First-principles data

When Zn at the As position ($\mathrm{Zn_{As}}$) in AsLaPt (P6$_3$/mmc, hexagonal) (substituted fraction x = 1/12) is calculated with HISS, the density of states within about 0.4 eV of the Fermi energy is 0.217 states/eV per atom.
When Ag substituting for Co in Co2FeAl (Fm-3m) (6.25% Ag) is calculated with r²SCAN, the density of states within about 0.4 eV of the Fermi energy is 0.256 states/eV per atom, the spin polarization ratio near the Fermi energy is 33.30 %, the total spin moment m$_s$ of the cell is 42 μB and the largest on-site spin moment is 3.019 μB.
We ran HSE on Nb substituting for Zr (4-fold site) in Zr5Ni4Al (P4/m) (1 in 15) and found that its density of states within about 0.4 eV of the Fermi energy is 0.481 states/eV per atom.
When P at the Se position ($\mathrm{P_{Se}}$) (site 2 of 4) in HfSeTe (Pm, monoclinic) (substituted fraction x = 1/8) is calculated with HSE12s, the density of states within about 0.4 eV of the Fermi energy is 0.166 states/eV per atom.
We ran GGA-PBEsol on SSc$_4$Te (Imma, orthorhombic) and found that its density of states within about 0.4 eV of the Fermi energy is 0.901 states/eV per atom.
When S$_2$Se$_2$SnTi (C2/m, monoclinic) is calculated with rev-vdW-DF2 (remark: doubtful: it relaxed to a cell whose proportions differ from the given one's by over 8%), the density of states within about 0.4 eV of the Fermi energy is 0.369 states/eV per atom.
When AgAl$_6$Cu$_3$ (P3m1, trigonal) is calculated with HSE, the density of states within about 0.4 eV of the Fermi energy is 0.238 states/eV per atom.
When a neutral O vacancy ($\mathrm{V_{O}}$) in Ba$_3$O$_6$Sb (R$\bar{3}$, rhombohedral) (30 atoms/cell) is calculated with GGA-PBEsol, the density of states within about 0.4 eV of the Fermi energy is 0.588 states/eV per atom.
When a neutral Zn-on-Ru antisite ($\mathrm{Zn_{Ru}}$) in AlPtRuZn (F$\bar{4}$3m, cubic) (32 atoms/cell) is calculated with BEEF-vdW, the density of states within about 0.4 eV of the Fermi energy is 0.261 states/eV per atom.
When Fe at the Al position ($\mathrm{Fe_{Al}}$) in Heusler AlCo$_2$Ta (substituted fraction x = 1/8) is calculated with r²SCAN, the density of states within about 0.4 eV of the Fermi energy is 0.220 states/eV per atom, the spin polarization ratio near the Fermi energy is 90.65 %, the total spin moment m$_s$ of the cell is 21 μB and the largest on-site spin moment is 3.280 μB.
When a neutral P vacancy ($\mathrm{V_{P}}$) in Hf$_3$P (Cmcm, orthorhombic) (24 atoms/cell) is calculated with rev-vdW-DF2, the density of states within about 0.4 eV of the Fermi energy is 0.692 states/eV per atom.
We ran r²SCAN on InPd$_3$ (Pm$\bar{3}$m, cubic) and found that its density of states within about 0.4 eV of the Fermi energy is 0.716 states/eV per atom.